## Y3Mg4Ag (space group P4/mmm)
r²SCAN results
nearest neighbours (Mg–Ag): 2.97 Å
nearest neighbours (Y–Mg): 3.26 Å

## orthorhombic ZnLa<sub>3</sub>Ge<sub>2</sub> (space group Pnma)
r²SCAN results
nearest neighbours (Zn–Ge): 2.60 Å
nearest neighbours (La–Zn): 3.04 Å
nearest neighbours (La–Ge): 3.15 Å

## tetragonal Cu<sub>4</sub>Ni<sub>2</sub>La (space group I4/mmm)
r²SCAN results
nearest neighbours (Cu–Cu): 2.45 Å
nearest neighbours (Ni–Ni): 2.46 Å
nearest neighbours (La–Cu): 2.74 Å

## orthorhombic Ga<sub>4</sub>Rh<sub>5</sub>Sr<sub>2</sub> (space group Fmmm)
r²SCAN results
nearest neighbours (Rh–Ga): 2.42 Å
nearest neighbours (Sr–Ga): 3.34 Å

## triclinic Pt<sub>6</sub>IrRh<sub>2</sub> (space group P-1)
r²SCAN results
nearest neighbours (Pt–Pt): 2.73 Å
nearest neighbours (Ir–Pt): 2.74 Å
nearest neighbours (Rh–Pt): 2.75 Å

## orthorhombic Ag<sub>2</sub>AsOF<sub>5</sub> (space group Imm2)
r²SCAN results
nearest neighbours (As–O): 1.69 Å
nearest neighbours (As–F): 1.77 Å
nearest neighbours (Ag–O): 2.19 Å

## monoclinic SnAgYS<sub>3</sub> (space group P2<sub>1</sub>/m)
r²SCAN results
nearest neighbours (Ag–S): 2.51 Å
nearest neighbours (Y–S): 2.66 Å
nearest neighbours (Sn–S): 2.76 Å

## trigonal In<sub>2</sub>AuPt (space group P-3m1)
r²SCAN results
nearest neighbours (Pt–Au): 2.74 Å
nearest neighbours (Pt–In): 2.76 Å

## rhombohedral SnMnNi<sub>2</sub>O<sub>6</sub> (space group R3)
r²SCAN+U results
nearest neighbours (Mn–O): 1.90 Å
nearest neighbours (Ni–O): 2.01 Å
nearest neighbours (Sn–O): 2.02 Å

## Li2CuN (space group Pnma)
r²SCAN results
nearest neighbours (Cu–N): 1.83 Å
nearest neighbours (Li–N): 2.06 Å

## tetragonal Pa<sub>2</sub>NaKS<sub>5</sub> (space group I4/mcm)
r²SCAN results
nearest neighbours (Na–S): 2.61 Å
nearest neighbours (Pa–S): 2.69 Å
nearest neighbours (K–S): 3.56 Å

## orthorhombic PuLaS<sub>3</sub> (space group Pnma)
r²SCAN results
nearest neighbours (Pu–S): 2.82 Å
nearest neighbours (La–S): 2.87 Å

## orthorhombic HfO<sub>6</sub>S (space group Pnma)
r²SCAN results
nearest neighbours (S–O): 1.46 Å
nearest neighbours (O–O): 1.51 Å
nearest neighbours (Hf–O): 2.11 Å

## cubic AmNaFr<sub>2</sub>F<sub>6</sub> (space group Fm-3m)
r²SCAN results
nearest neighbours (Am–F): 2.28 Å
nearest neighbours (Na–F): 2.35 Å
nearest neighbours (Fr–F): 3.28 Å

## Rb3ReO5 (space group P3121)
r²SCAN results
nearest neighbours (Re–O): 1.79 Å
nearest neighbours (Rb–O): 2.77 Å

## tetragonal GaNiCu<sub>2</sub>S<sub>4</sub> (space group I-42m)
r²SCAN results
nearest neighbours (Ni–S): 2.23 Å
nearest neighbours (Cu–S): 2.27 Å
nearest neighbours (Ga–S): 2.29 Å

## Ba2Ni2Ge (space group R-3m)
r²SCAN+rVV10 results
nearest neighbours (Ni–Ge): 2.42 Å
nearest neighbours (Ba–Ni): 3.01 Å

## monoclinic MgCuP<sub>2</sub>O<sub>7</sub> (space group P2<sub>1</sub>/c)
r²SCAN results
nearest neighbours (P–O): 1.50 Å
nearest neighbours (Cu–O): 1.93 Å
nearest neighbours (Mg–O): 2.02 Å

## tetragonal PdCs<sub>2</sub>F<sub>5</sub> (space group P4/mmm)
r²SCAN results
nearest neighbours (Pd–F): 1.96 Å
nearest neighbours (Cs–F): 3.14 Å

## CaCd3Cl8 (space group R-3m)
r²SCAN+rVV10 results
nearest neighbours (Cd–Cl): 2.64 Å
nearest neighbours (Ca–Cl): 2.72 Å

## orthorhombic SnInCo (space group Fddd)
r²SCAN results
nearest neighbours (Co–In): 2.67 Å
nearest neighbours (Co–Sn): 2.69 Å

## trigonal Co<sub>8</sub>Mg<sub>3</sub>Sc (space group P3m1)
r²SCAN results
nearest neighbours (Co–Co): 2.37 Å
nearest neighbours (Mg–Co): 2.79 Å
nearest neighbours (Sc–Co): 2.83 Å

## orthorhombic Cr<sub>5</sub>Ti (space group Cmmm)
r²SCAN results
nearest neighbours (Cr–Cr): 2.56 Å
nearest neighbours (Ti–Cr): 2.61 Å

## monoclinic SnFeCl<sub>4</sub> (space group P2<sub>1</sub>/c)
r²SCAN+U+rVV10 results
nearest neighbours (Fe–Cl): 2.38 Å
nearest neighbours (Sn–Cl): 2.63 Å